DFT results

1. Ag3Cu3Sn2 [Amm2]: GGA-PBEsol calculated band gap 0.0 eV
2. ordered AlP0.25As0.75 [Pmm2], +1% equibiaxial strain in (001): LDA hole mass (harmonic mean over directions) 0.264 m_e
3. SrZn2Sb2 [P-3m1]: GGA-PBE (remark: doubtful) density of states within about 0.2 eV of the Fermi level 0.038 states/eV per atom
4. OsAl2 [I4/mmm], (001) biaxial strain, ε_∥ = +1.6%, ε_⊥ = 0: GW (G0W0 from PBE) calculated smallest direct gap 1.640 eV
5. RuPt [R-3m], +0.5% equibiaxial strain in (0001): r²SCAN (remark: without LO-TO splitting) top optical phonon 210 cm⁻¹
6. InGa3P4 [P3m1], on the lattice of InGa3As4: GGA-PBEsol hole mass (harmonic mean over directions) 0.159 m_e
7. Ag5FBr4 [I4/mmm]: GGA-PBEsol (remark: doubtful: the gap is so narrow that the bands may be crossed or inverted) calculated smallest direct gap 0.968 eV
8. HfTa2N3 [P-3m1]: r²SCAN density of states within about 0.2 eV of the Fermi level 0.359 states/eV per atom
9. HfSSe [P21/m], +1.6% [001] uniaxial strain: r2SCAN+rVV10 lowest optical phonon at the zone centre (negative if imaginary) 57.67 cm⁻¹
10. SnO [Pmn21], -2% [001] uniaxial strain: rSCAN hole mass (harmonic mean over directions) 0.866 m_e
11. Zn2PH [P-6m2], under 6 GPa pressure: LDA density of states within about 0.2 eV of the Fermi level 0.081 states/eV per atom
12. B-Ta2O5, under 6 GPa pressure: r²SCAN longest distance from Ta to its first shell of neighbours 2.136 Å, change in volume -4.233 %
13. TiSiO4 [Cmmm], -1.6% equibiaxial strain in (010): rigid-ion Morse (force field) (remark: without LO-TO splitting) top optical phonon 983 cm⁻¹
14. InBP2 [P3m1], +2% uniaxial strain along [0001]: GGA-PBEsol volume 18 Å³ per atom
15. ZrSi2N4 [R3m], +2.4% biaxial strain in the (0001) plane: GGA-PBEsol lattice constant a 5.862 Å, density 4.656 g/cm³, mean distance to the nearest neighbour 1.875 Å, longest distance from N to its first shell of neighbours 2.166 Å
16. ZnCdSn2O6 [Cm]: PW91 calculated band gap 1.0 eV